formula & space group & theory & E$_{form}$ [eV/atom] \\
\hline
Cd$_2$SnSSe$_2$ & P-3m1 & PET-MAD-S 1.6 (machine-learned potential) & -0.59 \\